First-principles data

Within PBE+SOC, a two-dimensional structure of TaSe$_2$ (tantalum diselenide) (+1.2% in-plane biaxial strain) is found to have a work function of 5.41 eV. AsBiK$_4$Zn (R3m, rhombohedral) (under biaxial strain of +1% in the (10$\bar{1}$0) plane, other dimensions fixed) was studied in DFT-PBE, where its lowest optical phonon frequency at Γ (imaginary shown as negative) equals 25.68 1/cm. hexagonal tungsten mononitride (P$\bar{6}$m2, hexagonal) (under uniaxial strain of +0.8% in the [1$\bar{1}$00] direction) was studied in DFT-PBE, where its electronic density of states near the Fermi level (within about 0.2 eV) equals 0.522 states/eV per atom, its average v$_F$ equals 6.937 10⁵ m/s, its strain-induced change in total energy equals 1.024 meV atom⁻¹ and its applied uniaxial stress (σ > 0 for tension) equals 4.017 GPa. Within DFT-PBEsol, AlAs$_3$Ga$_5$P$_3$ (Pmm2, orthorhombic) (under uniaxial strain of -2% in the [001] direction) is found to have a lattice parameter a of 3.953 Å, a b of 3.954 Å, a lattice constant c of 16.30 Å, a volumetric mass density of 4.519 g/cm^3, an average nearest-neighbour interatomic distance of 2.393 Å and a smallest first-neighbour distance of gallium of 2.367 Å. Ga$_5$N$_6$Y (P3m1, trigonal) was studied in DFT-r2SCAN, where its direction-averaged hole mass m$_h$ (harmonic mean) equals 0.635 mₑ. Within DFT-PBE, CHfN$_2$Ti$_2$ (Imm2, orthorhombic) is found to have a ΔE$_f$ of -1.57 eV atom⁻¹. A two-dimensional structure of AlGe$_2$S$_5$Sb (+0.8% in-plane biaxial strain) was studied in DFT-HSE06, where its calculated minimum direct energy gap equals 1.035 eV. Mo$_3$O$_{12}$W (Pm, monoclinic) (biaxially strained by -2.4% in the (001) plane) was studied in rVV10 (remark: doubtful), where its lattice constant c equals 14.74 Å.